First-principles data

migration of the H atom deeper into Mo at its (110) surface, most weakly bound atom of a 10.7 atoms/nm² H adlayer (6 per cell), the rest remaining adsorbed, from its most stable subsurface site within 2.15 Å of the surface to its most stable site at a depth of 2.15–4.3 Å | BEEF-vdW on rescaled rev-vdW-DF2 geometries (remark: not checked against measurements; not the effective barrier, as the route passes a lower minimum that would trap the atom) | energy of the saddle point relative to the starting site, without zero-point energy: 0.50 eV
(101)-oriented alpha-cristobalite SiO₂ with a silanol number of 4.9 OH/nm2 (all single silanols), reaction O-SiH2(OH)* + H2O → O-SiH(OH)2* + H2 (co-reactant's ligand exchange; following O-H* + SiH2(NEt2)2 → O-SiH2(NEt2)* + HNEt2 and then O-SiH2(NEt2)* + H2O → O-SiH2(OH)* + HNEt2; the grafted Si is bonded to one O of the surface), calculated in a cell of 1.63 square nanometers | transition-state theory on r2SCAN+rVV10 (remark: this method missed its lab check on barriers; a higher saddle may lie on the way) | log10 k for the surface reaction of the adsorbed reactant (k in s⁻¹, 300 °C): 0.1 | log10 k for the surface reaction of the adsorbed reactant (k in s⁻¹, 400 °C): 1.7
atomic Cl adsorbed on bare diamond(100), with symmetric dimers (2×1), adsorbate density 0.99 nm^-2 | r2SCAN+rVV10 | vacuum level shift ΔE_vac due to adsorption: 0.10 eV
hydroxylated m-ZrO₂(1̄11) (4.5 bridging OH nm⁻²), reaction O-H* + Sn(NMe2)4 → O-Sn(NMe2)3* + HNMe2 (first ligand exchange), calculated in a cell of 1.33 square nanometers | HSE06-D3(BJ)//r2SCAN+rVV10 (remark: r2SCAN+rVV10 missed its lab check on barriers; the path ends above the lowest product, and the step's own rise may be far lower) | overall activation energy (maximum energy increase from any state to any later state, including desorption): 0.41 eV
Al₃O₃N in non-crystalline form, reaction Al-N + H2 → Al-H + H-N of one molecule with one Al-N bond, one representative site: d(Al–N) = 1.85 Å, attacked Al neighbors 2 O + 2 N, leaving N neighbors 4 Al, ∠Al–N–Al = 85°, 107°, 125° from this bond | r2SCAN+rVV10 (remark: a learned potential made the glass) | zero-point energy correction to the pre-reaction complex energy (relative to the free gas and the empty glass): 0.24 eV
Mo2C (Pbcn), B migration by the interstitial mechanism, at the highest saddle for diffusion along [001], B next to 6 Mo | DFT (r2SCAN) (remark: rough, from a coarse k-mesh) | Ω_rel: 8.7 Å³
reaction Hf(NH3)CpCl3* → Hf(NH3)CpCl2* + Cl* on Hf/N-terminated HfN(100) | rev-vdW-DF2 | Hf-Cl separation at the saddle point for the dissociating bond: 3.70 Å | magnitude of the imaginary frequency at the transition state in the rigid-slab approximation: 49 cm-1 | Bader charge on the adsorbate in the transition state (net): -1.66 e | ZPE correction to E_a,fwd: -0.04 eV
Si(100)-2×1 saturated with coadsorbed OH and H (one pair per dimer, all OH on one side of the row), reaction O-H* + O-SiH2(NEt2)* → (O)2SiH2* + HNEt2 (later ligand exchange; following O-H* + SiH2(NEt2)2 → O-SiH2(NEt2)* + HNEt2; the grafted Si is bonded to one O of the surface), calculated in a cell of 1.18 square nanometers | r2SCAN+rVV10 (remark: this method missed its lab check on barriers; may be largely strain) | energy barrier: 0.81 eV | E(TS) − E(adsorbed products): 0.92 eV
FE PbZr₀.₅Ti₀.₅O₃ (tetragonal, P4mm, (001) orientation) between the Ni-terminated faces of two NiAl(001) electrodes shorted together, 17 cation planes thick, ending in PbO, ordered alloy, CsCl-type NiAl strained to fit the film, abrupt single-domain model | r2SCAN+rVV10 (remark: this method missed its lab check; includes any change in the interface's bonding) | Δφ_Bn on switching P from pointing toward the electrode to pointing away from it: 0.72 eV | effective screening length of the electrodes: 0.041 Å
IrAl₃ intermetallic (P6₃/mmc, no. 194), structure type Na₃As, shear plane (0001), shear direction [1̄21̄0], other σ_ij = 0 | DFT (r2SCAN) | shear-induced dilatation at 1.4% shear strain: 0.0 % | shear-induced dilatation at 3.5% shear strain: 0.1 % | shear-induced dilatation at 7% shear strain: 0.2 % | shear-induced dilatation at 10.5% shear strain: 0.5 % | shear-induced dilatation at 14% shear strain: 0.8 % | shear-induced dilatation at 17.5% shear strain: 1.3 %
insertion reaction MoOCl₄ + GeH₂ → MoO(GeH₂Cl)Cl₃ in the gas phase | ωB97X-D3(BJ) | Mo···Cl separation in the product after cleavage of this bond: 3.98 Å | Mayer bond order of the broken Mo-Cl bond in the product: 0.04 | d(Mo–Ge) of the new bond in the product: 2.61 Å | Mo–Ge Mayer bond order in the product (new bond): 0.78 | d(Ge–Cl) of the new bond in the product: 2.16 Å | Ge–Cl Mayer bond order in the product (new bond): 1.00
S-covered Ge(100) at 12.5 S atoms/nm², starting from the clean p(2×2) buckled-dimer surface, removal of one surface atom as GeS(g), simulation cell with a 1.28 nm² cross-section parallel to the surface | r2SCAN+rVV10 (remark: not checked against measurements; a rebuilt layer, which a real surface needn't reach; an upper bound) | lowest-energy removal cost among the sites examined, any ligands taken off the surface: 2.67 eV